Calculated properties

PBEsol run on Cu [Fm-3m], Au impurity on the (111) surface, unreconstructed, with the B step (close-packed, with a triangular microfacet), on the vicinal (332) surface with terraces 11.7 Å wide, one Au per 7.6 Å of step, with Au as an adatom on the terrace, in an hcp hollow finished: height relative to the unrelaxed terrace = 1.96 Å, d_min(Au-Cu) = 2.49 Å